Q: What does vdW-DF-cx give for a 2D sheet of magnesium iodide (MgI2) (uniaxial ΔL/L0 = +0.8% along the in-plane direction orthogonal to a shortest lattice vector)?
A: The lowest optical phonon frequency at Γ (imaginary shown as negative) is 62.07 cm^-1.

Task: estimate the DFT-r2SCAN result for monoclinic tungsten molybdenum carbide (W5Mo2C7) (space group Cm, #8) (+3.6% strain along the [001] axis, no transverse cell relaxation).
Answer: calculated energy band gap 0.0 eV

Task: estimate the rigid-ion Morse (force field) result for monoclinic TiGeSiO6 (space group P2, #3) (ε_[010] = -1%, uniaxial).
Answer: strain energy 0.359 meV atom⁻¹ and applied uniaxial stress (σ > 0 for tension) -0.660 GPa

Task: estimate the DFT-PBE result for monoclinic indium aluminum nitride (In3AlN4) (space group Pm, #6).
Answer: average volume per atom 15 Å^3/atom

Q: What does revTPSS give for cubic niobium nickel silicide (NbNiSi) (space group F-43m, #216) (under 1.5 GPa pressure)?
A: The average volume per atom is 15 Å^3/atom.

Task: estimate the LAK result for TaNbN2 (space group Pc) (remark: doubtful).
Answer: electron band mass 0.57 m_0

Task: estimate the optB88-vdW result for a 2D sheet of vanadium selenide (VSe2) (uniaxial strain of +1% parallel to the shortest primitive vector) (remark: not the ground state).
Answer: WF 5.2 eV

In experiments on unstrained Si3N4 (phase not stated), the static permittivity is 7 (298 K).
Q: What does DFT-PBE give for Si3N4 (space group Fd-3m) (on the lattice of Ge3N4)?
A: The εs is 19.